{"compound": "bare (110)-oriented RuO2 surface", "system": "ordered monolayer of C6H6O (R-OH → RO* + H*, R = phenyl, H* on a surface anion), packing density 2.55 molecules/nm², 1 per supercell", "method": "BEEF-vdW on rev-vdW-DF2 geometries", "remark": "not checked against measurements; r2SCAN+rVV10's magnetism here may be an artefact; without spin, though the layer may be magnetic", "energy of reaction per attached molecule starting from the unfunctionalised substrate and the gas (negative if downhill) [eV]": -1.76}
{"compound": "cubic AlMo3", "space_group": "Pm-3n, no. 223", "system": "Re solute, chemical potentials bounded by the elemental phases or spontaneous vacancy formation, competing compounds not considered", "method": "optB86b-vdW on r²SCAN geometries", "remark": "the same calculation in r2SCAN missed its lab check; this route is in doubt", "activation energy for Mo-vacancy-mediated diffusion at equilibrium under Mo-rich conditions, referenced to the most stable site [eV]": 6.44, "activation energy for Mo-vacancy-mediated diffusion at equilibrium under Al-rich conditions, referenced to the most stable site [eV]": 6.14}
{"compound": "amorphous InGaO_x (In/Ga = 3/1)", "system": "O atom (neighbours In at 2.05 Å (which has 4 O), In at 2.14 Å (6 O), In at 2.22 Å (6 O), In at 2.51 Å (6 O)), non-defective cell, melt-quench realization 7, spectrum broadened by 1 eV, photon energies calibrated using the experimental ZnO peak", "method": "r²SCAN with half a core hole", "remark": "such values missed their lab check; a learned potential made the glass", "O K-edge absorption threshold (taken at a cross-section of 0.25 Mb) [eV]": 531.39, "absorption-weighted mean photon energy ⟨E⟩ at the O K edge from 528 to 548 eV [eV]": 537.99, "O K-edge XAS peak position (1st of 3 peaks) [eV]": 533.9, "energy of the 2nd of 3 maxima in the oxygen K-edge X-ray absorption spectrum [eV]": 537.1, "position of the 3rd of 3 oxygen K-edge X-ray absorption peaks [eV]": 540.8}
{"compound": "Si(100)-(2×1), with one Cl on each dimer atom", "system": "one impact of a neutral 25 eV Xe atom, incident along the normal, aimed at a point 0.1 Å from the highest Si atom, on a line that passes 0.75 Å from Cl 1.9 Å above the top and 0.10 Å from Si at the top, slab at 0 K, depths below the host's highest atom, negative above it", "method": "r²SCAN molecular dynamics", "remark": "one trajectory, not a mean", "net potential-energy increase ΔEp after 1.3 fs [eV]": -0.02, "net potential-energy increase ΔEp after 11.6 fs [eV]": 0.04, "net potential-energy increase ΔEp after 22.3 fs [eV]": 0.64, "net potential-energy increase ΔEp after 33.4 fs [eV]": 3.56, "net potential-energy increase ΔEp after 43.4 fs [eV]": 6.42, "net potential-energy increase ΔEp after 46.2 fs [eV]": 6.26}
{"compound": "cubic iridium (Ir)", "space_group": "Fm-3m, no. 225", "system": "pair of substitutional manganese (replacing iridium) and interstitial hydrogen atoms, supercell of 108 sites, pair distance 4.30 Å, 1 shared host neighbour, H with 6 neighbouring Ir", "method": "r2SCAN", "excess relaxation volume of the pair over the two separated defects combined [Å^3]": 0.0, "greatest distance moved by a host atom [angstrom]": 0.06, "Bader charge on Mn [e]": 0.99, "nearest Mn–Ir separation [angstrom]": 2.68, "off-center displacement of Mn [angstrom]": 0.00, "Bader charge on H [e]": 0.00}
{"compound": "monoclinic HfO2", "system": "technetium substitutional on hafnium, charge +3", "method": "r2SCAN", "remark": "such values missed their lab check", "O 1s binding energy shift relative to defect-free bulk in the initial-state approximation (single atom 2.3 Å from the defect centre) [eV]": 0.73, "O 1s binding energy shift relative to defect-free bulk in the initial-state approximation (single atom 3.6 Å from the defect centre) [eV]": 0.51, "O 1s binding energy shift relative to defect-free bulk in the initial-state approximation (single atom 4.3 Å from the defect centre) [eV]": 0.81}
{"compound": "gas-phase dissociative electron attachment e⁻ + Mg(NH2)(NHtBu) → Mg(NHtBu)⁻ + NH2", "method": "CCSD(T)//ωB97X-D3(BJ)", "remark": "not checked against measurements", "thermodynamic energy threshold E_thr at 0 K [eV]": 2.49}
{"compound": "wurtzite AlN", "space_group": "P63mc", "system": "interstitial N, net spin 1 μB at charge 0 and 0 μB at charge -1", "method": "HISS", "remark": "such values missed their lab check", "free-to-bound emission linewidth at 0 K (hole capture in charge state -1) [eV]": 0.55}
{"compound": "a-In–Ga–Zn–O with cation ratio In:Ga:Zn = 5:1:6", "system": "O atom (bonded to 2 In, 1 Ga and 1 Zn; 3.26 Å from the defect) at interstitial H (charge -1; as a hydroxyl; nearest metals Zn at 2.3 Å, Zn at 2.6 Å, In at 2.7 Å, In at 2.9 Å and In at 2.9 Å)", "method": "r2SCAN", "remark": "such values missed their lab check; a learned potential made the glass; it may ionize in a larger cell; metals trap two of the electrons, and in HSE06 such forms are almost never as stable as charge +1; includes a lasting rearrangement of the glass", "¹⁷O QCC (C_Q) [MHz]": -3.07, "ηQ": 0.27}
{"compound": "initially bare NiAl(110), after adsorbing 17.3 F per nm²", "system": "0.92 nm² cell", "method": "r²SCAN+rVV10", "remark": "a rebuilt layer, which a real surface needn't reach; from a provisional projection", "ICOHP_avg,before of retained Al–Ni back bonds for surface Al that ends up bonded to 3 added F [eV]": -1.45, "mean ICOHP of the intact Al–Ni back bonds after modification, for surface Al bonded to 3 added F [eV]": -1.95}
{"compound": "TiO2", "space_group": "I41/amd", "system": "anatase structure, in tension along [110], other stresses relaxed", "method": "RPBE", "true tensile stress σ at ε = 1% [GPa]": 1.59, "true tensile stress σ at ε = 2.5% [GPa]": 3.99, "true tensile stress σ at ε = 5% [GPa]": 8.03}
{"compound": "hexagonal boron nitride", "system": "nearest-neighbor C_N–V_B pair, at the measured lattice, charge -1, spin 1/2, about C1 symmetry, nucleus: N with 2 B at 1.47 to 1.59 Å and 1 C at 1.59 Å, 1.59 Å from the atom with the most spin", "method": "PBEsol on HSE06 geometries", "remark": "a lower, rearranged state exists", "¹⁴N Fermi contact hyperfine constant [MHz]": -2.23, "¹⁴N anisotropic hyperfine constant b (A∥ = a + 2b) [MHz]": 3.89, "¹⁴N nuclear quadrupole coupling constant [MHz]": 3.17, "spin density integrated over the atom's Voronoi cell [electrons]": 0.065}
{"compound": "aqueous [WO(C6H4O2)(C6H5O2)2]", "system": "octahedral, singlet, ligand bound by 4 phenolic O and 1 phenolic OH, protonated at coordinated phenolic O and phenolic O; ligand, in any protonation state: catecholate", "method": "B3LYP-D4/C-PCM with 12 explicit outer waters", "d_mean(W–O_phenolic) [angstrom]": 1.946, "mean bond length from W to the ligand's phenolic OH [Å]": 2.311, "mean W–oxo bond distance [angstrom]": 1.728, "number of solute–outer water hydrogen bonds with the solute as donor": 2, "H-bond count with outer waters (solute as acceptor)": 4}
{"compound": "reaction Co(tmeda)* → Co* + tmeda* on Co/Si-terminated CoSi2(110)", "system": "tmeda: tetramethylethylenediamine", "method": "harmonic transition-state theory on RPBE//rev-vdW-DF2", "remark": "the saddle is mainly another motion than the bond's breaking", "log10 of the forward rate coefficient in s⁻¹ at 200 °C": 7.5, "log10 of the forward rate coefficient in s⁻¹ at 300 °C": 8.4, "log10 of the forward rate coefficient in s⁻¹ at 400 °C": 9.1, "base-10 logarithm of the per-site reverse rate constant in s⁻¹ at 300 °C and unit coverages": 2.6}
{"compound": "gas-phase reaction Cu(Me-amd) → Cu + Me-amd", "system": "Me-amd: N,N'-dimethylacetamidinato", "method": "a collision-limit estimate on r²SCAN-D4//PBE0-D3(BJ)", "remark": "not checked against measurements", "log10 of the upper-bound first-order rate constant (s⁻¹) in the high-pressure limit at 400 °C": -2.5}
{"compound": "cubic tantalum nitride (TaN)", "space_group": "Fm-3m, no. 225", "system": "free-standing (111) slab, 2.92 nm thick,, 23 atomic layers, symmetric Ta termination", "method": "PBEsol on rescaled r²SCAN geometries", "Fermi-level DOS per atom [states/(eV atom)]": 0.380}
{"compound": "GaSb", "space_group": "F-43m", "system": "recoiling Ga atom, bonded to 4 Sb, 144-atom cell at 0 K, kicked about 3° off [110], 38° from pointing at a bonded neighbour, on a line that passes 0.2 Å from the Ga atom 4.3 Å ahead, one trajectory after a recoil of 8.29 eV", "method": "r²SCAN molecular dynamics", "kinetic energy of the primary knock-on atom at 60.65 fs [eV]": 3.23, "kinetic energy of the primary knock-on atom at 89.26 fs [eV]": 2.16, "kinetic energy of the primary knock-on atom at 128.85 fs [eV]": 0.58, "kinetic energy of the primary knock-on atom at 196.35 fs [eV]": 0.14, "kinetic energy of the primary knock-on atom at 293.85 fs [eV]": 0.19, "kinetic energy of the primary knock-on atom at 436.35 fs [eV]": 0.03}
{"compound": "adsorbate-free Cu(100)", "system": "surface Cu atom (bonded to 8 Cu, and to O of the adsorbate; 0.1 Å above the adsorbate-free surface's top heavy atom; one of 2 alike) beside intact adsorbed H2O2, coverage 0.99 × 10¹⁴ cm⁻²", "method": "PBEsol ΔSCF on r²SCAN+rVV10 geometries", "remark": "at best metastable, as a reacted form is lower", "Cu 2p3/2 core-level binding energy (CLBE, Fermi-level reference, aligned to one measured peak) [eV]": 932.40, "binding energy offset of the copper 2p3/2 photoemission peak from the substrate's own peak [eV]": -0.41}
{"compound": "the reaction Al(C2H5)2(EtCp)* → Al(C2H5)(EtCp)* + C2H5* on Al/Ru-terminated RuAl(110)", "method": "harmonic transition-state theory on rev-vdW-DF2", "remark": "this method missed its lab check on barriers; an adsorbate's ring lies on the surface, and has nearly left its metal", "log10 of the forward rate coefficient in s⁻¹ at 200 °C": 12.0, "log10 of the forward rate coefficient in s⁻¹ at 300 °C": 12.3, "log10 of the forward rate coefficient in s⁻¹ at 400 °C": 12.5, "base-10 logarithm of the per-site reverse rate constant in s⁻¹ at 300 °C and unit coverages": 9.4}
{"compound": "trigonal ditantalum nitride (Ta2N)", "space_group": "P-3m1, no. 164", "system": "free-standing (10-10) slab, 0.71 nm thick,, 8-layer slab, Ta-terminated on both sides, outermost Ta–Ta interlayer spacing 0.89 Å before relaxation", "method": "RPBE on rescaled r²SCAN geometries", "remark": "functionals differ widely on its moments", "maximum atomic magnetic moment [μB]": 0.00}
{"compound": "amorphous In-Ga-Zn oxide (In:Ga:Zn = 1:3:2)", "system": "O atom (bonded to 2 Ga and 1 Zn; 3.90 Å from the defect) at an O vacancy holding two H (charge 0; as two H on metals; the missing O was bonded to 2 Ga and 2 Zn; nearest metals Zn at 1.9 Å, Ga at 2.0 Å, Ga at 2.1 Å, Zn at 2.4 Å and Zn at 3.4 Å)", "method": "r2SCAN", "remark": "not checked against measurements; a learned potential made the glass; with the core hole its sign may differ", "initial-state contribution to the O 1s binding energy shift from the average over O atoms in the defect-free film [eV]": 0.40, "initial-state O 1s core-level shift (CLS) from the same atom's binding energy in the pristine structure [eV]": 0.00}
{"compound": "the gas-phase ligand exchange HfF4 + BBr3 → HfBrF3 + BBr2F", "method": "CCSD(T)//ωB97X-D3(BJ)", "remark": "not checked against measurements", "enthalpy of reaction at 298 K [kJ mol⁻¹]": -43.7}
{"compound": "rhombohedral indium gallium zinc oxide (ZnInGaO4)", "space_group": "R3m, no. 160", "system": "Sb_Ga, ordered cell, neutral defect density 1e20 cm⁻³", "method": "HSE06 (partly with r²SCAN force constants) + T-matrix and Boltzmann transport", "remark": "the same calculation in r2SCAN missed its lab check; the real, disordered material conducts heat much less well", "average inverse phonon lifetime due to defects at 0.5 THz [ns⁻¹]": 0.078, "average inverse phonon lifetime due to defects at 1 THz [ns⁻¹]": 2.8, "average inverse phonon lifetime due to defects at 2 THz [ns⁻¹]": 62}
{"compound": "HfO2/GaAs(110) interface with a nearby oxygen vacancy", "system": "0.8 Å into the amorphous HfO2 from interface 1, the upper (110) face of GaAs against HfO2, at a site bonded to 1 Ga + 2 Hf", "method": "TASK", "remark": "one site in one model; a metastable level in HSE06; not converged with the cell's size; the same calculation in HSE06 missed its lab check", "Fermi level position above the GaAs VBM where the stable charge state changes between 0 and -1 [eV]": 1.02}